Mg on Hf's site in monoclinic HfO2 (space group P21/c) was studied in PBE0 (remark: the host may rearrange around Mg_Hf(+1)), where its charge-state transition level (0/+1) referenced to the VBM equals 0.99 eV.

H in an interstitial position in NbCuO3 (space group P2_1/c) (in the growth that favours it most) was studied in r²SCAN with HSE06 band edges, where its formation energy for E_F in the middle of the band gap equals 0.77 eV.

Within DFT (r2SCAN), the (130) surface plane of Ti6ZnN4 (space group Cmcm) (terminated by 3 Ti, with 2 N beneath) is found to have a work function φ of 3.27 eV.

Within r²SCAN+rVV10, the (001) surface plane of botallackite (copper oxychloride) (Cl-terminated, with H beneath) is found to have an azimuthally averaged tensile surface stress of 0.0 N/m.

Within DFT (r2SCAN), a dilute Si solute in YB6 (space group Pm-3m) (remark: it replaces Y) is found to have a dissolution energy at saturation of 2.43 eV and a misfit volume ΔV of 5.5 Å³ per solute atom.

The (010) surface plane of Nb2Sn2O7 (space group C2/m) (Sn-terminated, with 2 O beneath) was studied in DFT (r2SCAN), where its specific surface energy equals 0.17 J/m2.

The (101) surface of BeGeAs2 (space group I-42d) (ending in half a plane of As over Be, from the bulk band edges) was studied in hybrid DFT (HSE06), where its electron affinity (EA) equals 3.59 eV.

Within DFT (r2SCAN), the (10-14) surface plane of HfScN2 (space group R-3m) (HfScN2-terminated, with HfScN2 beneath) is found to have an azimuthally averaged tensile surface stress of 3.4 N/m.

Within r²SCAN+rVV10 with HSE06 band edges, Nb-site Hf in NbK3Se4 (space group Pnma) (remark: further charges may be stable) is found to have a number of unpaired spins in charge state 0 of 1 and a number of unpaired spins in charge state -1 of 0.00.

The Sr self-interstitial in strontium germanate (SrGeO3) (space group P-1) was studied in hybrid DFT (HSE06) (remark: further charges may be stable), where its charge-state transition level (+1/+2) referenced to the VBM equals 4.59 eV and its charge-state transition level (+1/+2) under the CBM equals 0.66 eV.

Within r²SCAN with HSE06 band edges, a Te monovacancy in Li8N2Te (space group I4_1md) is found to have a number of unpaired spins in charge state +2 of 0.00, a number of unpaired spins in charge state +1 of 1, a number of unpaired spins in charge state 0 of 0.00, a number of unpaired spins in charge state -1 of 1 and a number of unpaired spins in charge state -2 of 0.00.

N on O's site in 2H-BaNiO3 (space group P63/mmc) was studied in r²SCAN with HSE06 band edges, where its E_ZPL (hole capture, initial charge -1) equals 2.55 eV, its lattice relaxation energy for hole capture by the -1 charge state equals 0.55 eV, its mean energy of the phonons coupled to hole capture by a centre of charge -1 equals 46 meV, its Huang–Rhys factor (lower bound) for hole capture in the -1 charge state equals 11.9, its classical NMP hole-capture barrier (initial charge state -1) equals 1.83 eV and its peak emission energy E_em for hole capture at charge -1 (if radiative) equals 2.00 eV.

Within r²SCAN with HSE06 band edges, N on O's site in Ba3SrO4 (space group Cmmm) (site 4h at 0.26 0 0.5) is found to have a free-to-bound emission linewidth at 300 K (hole capture in charge state -1) of 0.52 eV.

The (101) surface plane of In2Sr3O6 (space group I4/mmm) (InO-terminated, with O beneath, from the bulk band edges) was studied in DFT (r2SCAN), where its ionization potential equals 4.48 eV.

Within r²SCAN+rVV10, the (001) surface plane of AlInMnSe4 (space group I-4) (terminated by half a layer of Al, with 2 Se beneath, from the bulk band edges) is found to have an electron affinity (EA) of 5.09 eV.

Within DFT (r2SCAN), the (010) surface plane of GaEr (space group Cmcm) (Er-terminated, with Ga beneath) is found to have an outward displacement of the outermost Er atoms relative to the slab centre of -0.12 Å.

TiTa2O6 (space group C2/m) was studied in DFT (r2SCAN), where its V/N equals 11.5 Å³/atom.

F-site S in barium hexafluoroplumbate (BaPbF6) (space group R-3) was studied in hybrid DFT (HSE06) (remark: further charges may be stable), where its charge-state transition level (-1/0) referenced to the VBM equals 4.13 eV and its charge-state transition level (-1/0) under the CBM equals 1.23 eV.

Within DFT (r2SCAN), a random solid solution of MgSixGe1−xP2 (x = 0.25) (space group I-42d) is found to have a formation energy per atom of -0.43 eV per atom.

C on Si's site next to N on O's site in alpha-quartz SiO2 (space group P3221) was studied in hybrid DFT (HSE06) (remark: some electrons of C_Si(-2) may be the host's own; the host may rearrange around C_Si(-2)), where its E_bind (isolated defects minus complex) for n-type limit, E_F = E_c equals 0.30 eV.

The (0001) surface plane of RhMgTeO6 (space group P-31c) (terminated by half a layer of Mg, with 3 O beneath) was studied in DFT (r2SCAN), where its outward displacement of the outermost Mg atoms relative to the slab centre equals -1.60 Å.

Within r²SCAN with HSE06 band edges, Ca-site Sm in InCaF5 (space group C2/c) (remark: 4f levels left out) is found to have a charge-state transition level (0/+1) referenced to the VBM of 5.60 eV and a charge-state transition level (0/+1) under the CBM of 1.77 eV.

The (10-10) surface plane of AuNdSb (space group P6_3/mmc) (AuSb-terminated, with 2 Nd beneath) was studied in DFT (r2SCAN), where its outward displacement of the outermost Sb atoms relative to the slab centre equals -0.13 Å.

Zn-site Al in Nb2ZrZnO8 (space group P2) was studied in r²SCAN with HSE06 band edges (remark: further charges may be stable), where its free-to-bound emission linewidth at 300 K (hole capture in charge state 0) equals 0.63 eV.